According to SG4, ZnAu2MgBa (C2) (remark: doubtful: it includes the strain energy of another functional's geometry) has an E_form of -0.5 eV per atom. At the rSCAN level, Al16Rh7Ti6 (Fm-3m) (remark: doubtful: it includes the strain energy of another functional's geometry) shows an E_form of -0.8 eV per atom.